DFT results

crystal  system  functional  remark  C 1s core ionization energy (relative to the vacuum level of the surface with no adsorbate, calibrated using one experimental peak) [eV]
dried a-SiO2 with strained, exposed Si atoms and 1.4 free OH groups per nm²  C atom (in C7H5CoO2; bonded to O and Co, and to O of the surface) of reacted CoCp(CO)2 (inserted into a surface Si-O bond), 0.69 nm⁻² coverage  r2SCAN ΔSCF on r2SCAN+rVV10 geometries  its lab check passed, but had no case like this; one small patch, and a learned potential made the glass; the surface is metastable, as it has a lower form; other products may be lower  293.59